Calculated properties

## IrTa (I41/amd), (101) facet, t_film = 10.6 Å
PET-OMat-S (machine-learned potential) results
surface energy σ: 2.77 J m⁻²

## AlCo3Ti2 (Cmmm), (100) facet, t_film = 4.1 Å
PET-OMat-S (machine-learned potential) results
surface energy σ: 1.95 J m⁻²

## Rh7V3 (C2/m), (110) facet, t_film = 14.5 Å
PBEsol results
surface energy σ: 2.96 J m⁻²

## Zn3Y (Pnma), (001) facet, t_film = 5.0 Å
PBEsol results
surface energy σ: 1.35 J m⁻²

## Ag5Zr (C2/m), (110) facet, t_film = 11.0 Å
MACE-MPA-0 (machine-learned potential) results
surface energy σ: 1.07 J m⁻²

## ordered In0.5Ga0.5P (R-3m), (11-20) facet, t_film = 6.0 Å
WC results
remark: doubtful: it includes the strain energy of another functional's geometry
surface energy σ: 0.82 J m⁻²

## NaGaO2 (I-42d), (110) surface, 3.7 Å film
LDA results
surface energy σ: 0.95 J m⁻²

## Y2PtAl (P4/mmm), (110) surface, 10.0 Å film
r2SCAN results
surface energy σ: 1.20 J m⁻²

## Ga2VZr6 (P-62m), (10-10) facet, t_film = 6.5 Å
MACE-MPA-0 (machine-learned potential) results
surface energy σ: 1.53 J m⁻²

## PbLaO2Cl (P21/m), (001) facet, t_film = 15.8 Å
PBEsol+D3 results
surface energy σ: 0.62 J m⁻²

## In5N4P (R3m), (11-20) facet, t_film = 7.2 Å
r2SCAN results
surface energy σ: 1.00 J m⁻²

## Hf2NiSi2 (C2/m), (010) surface, 3.8 Å film
HSEsol results
remark: doubtful: it includes the strain energy of another functional's geometry
surface energy σ: 2.62 J m⁻²